monoclinic TiMoS4 in Pm, no. 6 / GFN1-xTB (tight binding) / bulk modulus: 50 GPa
SnGe4Si in P3m1 / r²SCAN / bulk modulus: 67 GPa